Simulation summary

Compound, Symmetry, Case, Theory, Remark, A_iso(²⁹Si) [MHz], ²⁹Si dipolar hyperfine coupling T (A∥ = a_iso + 2T) [MHz]
diamond cubic silicon, Fd-3m, "Al-S pair (Al(Si)–S(Si)), charge 0, spin 1/2, about Cs symmetry, nucleus: Si with 4 Si at 2.35 to 2.36 Å, 3.66 Å from the atom with the most spin", HSE06, the isotropic part lacks core polarization, -21.5, -1.35